Computed values

We ran DFT (r2SCAN) on Pd(Nb) (3-fold site) in hexagonal perovskite Ba5Nb4O15 (on 1 of 4 sublattice sites) and found that its net spin moment of the cell is 1 μB and its largest spin moment on one atom is 0.253 μB.
When Vac(N)⁰ (next to 2 Ga and 2 In) in InGa3N4 in Pmm2, #25 (32 atoms/cell) is calculated with DFT (r2SCAN) (remark: doubtful), the net spin moment of the cell is 0.112 μB and the largest spin moment on one atom is 0.008 μB.
We ran GAM on Vac(Ti)⁰ (site 2 of 2) in Cu2Ti3O8 in C2/m, #12 (26 atoms/cell) (remark: not the ground state; doubtful: the moment doesn't fit the electron count, so bands are partly filled on this k-mesh) and found that its net spin moment of the cell is 2.356 μB and its largest spin moment on one atom is 0.434 μB.
We ran r2SCAN+rVV10 on O(F) in NaInTiF6 in P312, #149 (on 1 of 18 sublattice sites) (remark: doubtful: it relaxed to a cell whose proportions differ from the given one's by over 8%) and found that its net spin moment of the cell is 1 μB and its largest spin moment on one atom is 0.185 μB.
We ran DFT (PBEsol) on Vac(F)⁰ in BaBe2ZnB2O6F2 in P-3, #147 (42 atoms/cell) and found that its net spin moment of the cell is 1 μB and its largest spin moment on one atom is 0.045 μB.
When Mo substituting for Sr (12-fold site) in Ruddlesden–Popper Sr3Ti2O7 in I4/mmm (1 in 12) is calculated with DFT (PBEsol) (remark: doubtful: the moment doesn't fit the electron count, so bands are partly filled on this k-mesh), the net spin moment of the cell is 3.565 μB and the largest spin moment on one atom is 2.188 μB.
When Pb(In) (5-fold site) in Mg3In2O6 in R3m, #160 (on 1 of 6 sublattice sites) is calculated with r2SCAN+rVV10 (remark: doubtful: the moment doesn't fit the electron count, so bands are partly filled on this k-mesh), the net spin moment of the cell is 0.875 μB and the largest spin moment on one atom is 0.170 μB.
We ran DFT (PBEsol) on P(O) (4-fold site) in ZnGeO3 in Pnma, #62 (on 1 of 24 sublattice sites) and found that its net spin moment of the cell is 1 μB and its largest spin moment on one atom is 0.300 μB.
We ran PBE0-1/3 on Pd(Ca) in davemaoite (CaSiO3) in Pm-3m, #221 (Pd doping level: 25%) and found that its net spin moment of the cell is 2 μB and its largest spin moment on one atom is 1.438 μB.
When Nb substituting for Zr (site 3 of 6) in Zr6O11 in Pmm2 (8.33% Nb) is calculated with DFT (r2SCAN), the net spin moment of the cell is 1 μB and the largest spin moment on one atom is 0.540 μB.
We ran BEEF-vdW on Vac(Zn)⁰ (site 2 of 2) in Cd2ZnS3 in Cm, #8 (36 atoms/cell) (remark: doubtful: the moment doesn't fit the electron count, so bands are partly filled on this k-mesh) and found that its net spin moment of the cell is 1.447 μB and its largest spin moment on one atom is 0.185 μB.
When Sn(Cu) in CuO2F2 in C2/m, #12 (Sn doping level: 25%) is calculated with r2SCAN+D3(BJ)-ATM, the net spin moment of the cell is 9 μB and the largest spin moment on one atom is 0.657 μB.
We ran vdW-DF on Zn(Co) in NbCo4Cu in F-43m, #216 (on 1 of 16 sublattice sites) (remark: doubtful) and found that its net spin moment of the cell is 10.49 μB.
When Vac(O)⁰ (next to 3 Ti) in TiNbO4 in Pmma, #51 (24 atoms/cell) is calculated with HSEsol, the net spin moment of the cell is 4 μB and the largest spin moment on one atom is 0.546 μB.
We ran mBJ on Li substituting for Fe (site 1 of 2) in FeSi2 in Cmce (1 in 8) and found that its net spin moment of the cell is 0.999 μB and its largest spin moment on one atom is 0.259 μB.
When Mg(Ti)⁰ in SrMg2Ti2O7 in Imm2, #44 (24 atoms/cell) is calculated with DFT (PBEsol) (remark: doubtful: the moment doesn't fit the electron count, so bands are partly filled on this k-mesh), the net spin moment of the cell is 1.875 μB and the largest spin moment on one atom is 0.353 μB.
When Re(Hg) in cinnabar-type HgSe (on 1 of 12 sublattice sites) is calculated with r2SCAN+rVV10 (remark: doubtful: the moment doesn't fit the electron count, so bands are partly filled on this k-mesh), the net spin moment of the cell is 1.111 μB and the largest spin moment on one atom is 0.874 μB.
We ran DFT (r2SCAN) on Vac(Zn)⁰ in MgCd2ZnSe4 in P-42m, #111 (32 atoms/cell) (remark: doubtful: the moment doesn't fit the electron count, so bands are partly filled on this k-mesh) and found that its net spin moment of the cell is 0.889 μB and its largest spin moment on one atom is 0.114 μB.
When Rh substituting for V in VPd3 in Pm-3m (1 in 8) is calculated with DFT (PBEsol) (remark: doubtful), the net spin moment of the cell is 7.723 μB.
When Vac(O)⁰ in Ba2ZrMoO6 in I4/mmm, #139 (30 atoms/cell) is calculated with DFT (r2SCAN) (remark: doubtful), the net spin moment of the cell is 7.999 μB.
When Ca substituting for Mg in Rb2MgMnF6 in Fm-3m (1 in 4) is calculated with vdW-DF, the net spin moment of the cell is 20 μB and the largest spin moment on one atom is 4.625 μB.
We ran r2SCAN+D3(BJ)-ATM on Se substituting for I in NaH4O2I in P-1 (1 in 6) and found that its net spin moment of the cell is 1 μB and its largest spin moment on one atom is 0.507 μB.
When Ga(Zn) (site 2 of 4) in Mg2Zn4S5Se in Cm, #8 (on 1 of 12 sublattice sites) is calculated with hybrid DFT (HSE06) (remark: doubtful), the net spin moment of the cell is 1 μB.
We ran MS1 on F(i)⁰ in Mg5Zn3O8 in F222, #22 (32 atoms/cell) and found that its net spin moment of the cell is 1 μB and its largest spin moment on one atom is 0.629 μB.